Computed values

With DFT (r2SCAN), we obtain for Cs₂Au₂SnS₄ (#70) a formation energy of -0.8 eV/atom. Calculations on RbHF₂·H₂O (#7) with DFT (r2SCAN) yield a formation energy of -1.8 eV/atom. With r²SCAN+U, we obtain for CaCoO₂ (#227) a formation energy of -2.2 eV/atom. Calculations on PdPt₂S₃ (#131) with HSEsol yield a formation energy of -0.6 eV/atom.